With r²SCAN, we obtain for NbAu7 in Fm-3m a ρ of 17.18 g/cm³, an energy relative to the most stable decomposition products of 181 meV per atom, a cohesive energy per atom of 3.68 eV atom⁻¹ and a density of states at the Fermi energy of 0.55 per eV per atom.

With r2SCAN+U, we obtain for Ca10V6O25 in P-6 a ρ of 3.12 g/cm³ and an energy relative to the most stable decomposition products of -9 meV per atom.

Calculations on Ge5As2Te8 in No. 164 with r2SCAN+D4 yield a ρ of 6.30 g/cm³ and an energy relative to the most stable decomposition products of 46 meV per atom. In experiments on Ge5As2Te8 (P-3m1), the density is 6.31 g/cm³ (trigonal, X-ray density).

Calculations on YAgTe2 in No. 113 with r2SCAN+rVV10 yield a ρ of 6.40 g/cm³, an energy relative to the most stable decomposition products of 2 meV per atom and a cohesive energy per atom of 4.21 eV atom⁻¹. In the lab, YAgTe2 (P-421m) shows a density of 6.45 g/cm³ (tetragonal, AgGdTe2 type, X-ray).

Calculations on Ta7MoN8 in No. 174 with r²SCAN yield a ρ of 13.54 g/cm³, an energy relative to the most stable decomposition products of 52 meV per atom, a cohesive energy per atom of 7.43 eV atom⁻¹ and a density of states at the Fermi energy of 0.24 per eV per atom.

Calculations on NaLi2Ga4SbTe6 in No. 1 with r²SCAN yield a ρ of 4.62 g/cm³, an energy relative to the most stable decomposition products of 25 meV per atom and a cohesive energy per atom of 2.91 eV atom⁻¹.

With r²SCAN, we obtain for LaCdON in No. 166 a ρ of 7.17 g/cm³, an energy relative to the most stable decomposition products of 157 meV per atom and a cohesive energy per atom of 4.80 eV atom⁻¹.

With r2SCAN+rVV10, we obtain for Pb4Nb3Se6 in No. 157 a ρ of 7.82 g/cm³, an energy relative to the most stable decomposition products of 94 meV per atom, a cohesive energy per atom of 4.45 eV atom⁻¹ and a density of states at the Fermi energy of 0.41 per eV per atom.